Simulation summary

A neutral Al vacancy in Ga2Al2AsSb3 (Pmm2) (32-atom cell) was studied in r2SCAN, where its average outward displacement of the defect's nearest neighbors equals -0.255 Å and its largest host-atom relaxation distance equals 0.383 Å.
Within rev-vdW-DF2, a substitutional Sb impurity at the Ca site (Sb_Ca) in SnCa3Sr3S8 (R-3m) (1-in-6 replacement) is found to have a calculated largest Eg near the Fermi energy of 0.677 eV and a calculated energy separation between the highest filled and lowest empty states of 0.000 eV.
A substitutional Ge impurity at the Sn site (Ge_Sn) in Sn3Sc5 (P63/mcm) (1-in-12 replacement) was studied in r2SCAN, where its energy of substitution equals -0.3 eV.
Within vdW-DF-C09, In2Au3Pd2 (C2/m) is found to have a calculated band gap Eg of 0.0 eV.
Ag3Pt2 (0 0 1) (I4/mmm) (t_film = 10.3 Å) was studied in r²SCAN+SOC (remark: doubtful: it includes the strain energy of another functional's geometry), where its E_surf equals 1.1 J m-2.
Al2YLa (1 1 0) (P4/mmm) (t_film = 5.2 Å) was studied in r²SCAN+rVV10, where its E_surf equals 1.1 J m-2.
Within r2SCAN, GaPd12Sb3 (P4/mmm) is found to have a mean density of states in a window of roughly ±0.4 eV centred on EF of 0.446 states/eV per atom.
Within PBEsol, a neutral Zn antisite on the Ge site (Zn_Ge) in ZnMn6GeN2 (P4/mmm) (periodic cell with 40 atoms) is found to have a mean density of states in a window of roughly ±0.4 eV centred on EF of 0.808 states/eV per atom, a spin polarization near EF of -14.61 %, a net magnetic moment of the simulation cell (spin only) of 25.47 μ_B and a maximum site-projected spin moment of 1.295 μ_B.
Within HSEsol+SOC, the (100) surface of Au2AgIn (I-4m2) (6.1 Å film) (remark: doubtful: it includes the strain energy of another functional's geometry) is found to have an E_surf of 1.1 J m-2.
Within r²SCAN+SOC, Tl3Sm (Pm-3m) is found to have a net magnetic moment μ of 1.5 μ_B/atom.
Within PBEsol, a substitutional Cd impurity at the Si site (Cd_Si) in D88 Ti5Si3 (1-in-12 replacement) is found to have a mean density of states in a window of roughly ±0.4 eV centred on EF of 0.734 states/eV per atom.
In2Rb2As2O (C2/m) was studied in HSE06 (remark: doubtful: it includes the strain energy of another functional's geometry), where its E_f equals -0.8 eV per atom.
A neutral S vacancy in MgZnS2 (P-4m2) (under +1.5% of biaxial strain in the (001) plane, 32-atom cell) was studied in RS-DDH, where its calculated largest Eg near the Fermi energy equals 3.166 eV and its calculated energy separation between the highest filled and lowest empty states equals 3.166 eV.
Within PET-OMAD-S+D3(BJ) (machine-learned potential), a sheet of InGaSSe (P3m1) (2 layers) is found to have a cleavage energy Ecl of 0.5 J m-2.
A substitutional Tl impurity at the In site (Tl_In) in InPd6Mn (P4/mmm) (1-in-4 replacement) was studied in SevenNet-l3i5 (machine-learned potential), where its energy of substitution equals 0.9 eV.
Within r2SCAN, a substitutional Sn impurity at the Al site (Sn_Al) in AlIn2ScO6 (R3) (1-in-4 replacement) is found to have a cell parameter a of 5.342 Å, a cell length c of 14.26 Å, a mean dopant-site bond length (CN = 6) of 2.091 Å and a ΔV/V (per-atom volumes) of 3.518 %.
AgZnSr8 (Cmmm) was studied in PET-OMat-S (machine-learned potential), where its Voigt–Reuss–Hill shear modulus equals 8.22 GPa, its modulus of elasticity (Hill average) equals 20.69 GPa, its frequency of the highest optical mode at Γ in the computed cell equals 109.0 1/cm, its enthalpy of mixing ΔH_mix from the I4/mmm end members Sr4Zn and Sr4Ag equals 6.679 meV atom⁻¹, its Poisson's ratio (Voigt–Reuss–Hill average) equals 0.258 and its polycrystalline longitudinal sound velocity equals 2.782 km/s.
A neutral La-on-Co antisite in LaCoGa6 (P4/mmm) (32-atom cell) was studied in r2SCAN, where its mean density of states in a window of roughly ±0.4 eV centred on EF equals 0.395 states/eV per atom.
A neutral N interstitial in Ti3WMo2B4 (Amm2) (30-atom cell, from the pure elements) was studied in r²SCAN-L (remark: doubtful: it includes the strain energy of another functional's geometry), where its defect formation enthalpy ΔHf equals -0.2 eV.
A substitutional Co impurity at the Ir site (Co_Ir) in PdIr2Y3 (Cmmm) (doped with 12.5% cobalt) was studied in LDA, where its mean density of states in a window of roughly ±0.4 eV centred on EF equals 0.517 states/eV per atom, its spin polarization near EF equals -2.62 %, its net magnetic moment of the simulation cell (spin only) equals 0.298 μ_B and its maximum site-projected spin moment equals 0.377 μ_B.
CsBH4 (F-43m) was studied in r²SCAN+rVV10, where its E_f equals -0.5 eV per atom. Measurements on CsBH4 (Fm-3m) find a formation enthalpy of -264 kJ/mol, or -0.456 eV/atom (298 K).
A substitutional Fe impurity at the Ga site (Fe_Ga) in GaNi2O4 (I41/amd) (1-in-4 replacement) was studied in r²SCAN+rVV10, where its mean density of states in a window of roughly ±0.4 eV centred on EF equals 0.429 states/eV per atom, its spin polarization near EF equals 96.53 %, its net magnetic moment of the simulation cell (spin only) equals 17 μ_B and its maximum site-projected spin moment equals 3.749 μ_B.
SnPbSSe (11-20) (R3m) (t_film = 6.3 Å) was studied in r²SCAN+rVV10 (remark: doubtful: the cells may differ in a second way, such as a distortion that only some of them made, so their differences needn't come from the stated change), where its IP equals 4.4 eV.
A neutral Se vacancy (V_Se) (next to 3 Hg) in HgSnSe2 (R3m) (periodic cell with 28 atoms) was studied in r²SCAN+D3(BJ), where its average outward displacement of the defect's nearest neighbors equals 0.956 Å and its largest host-atom relaxation distance equals 1.018 Å.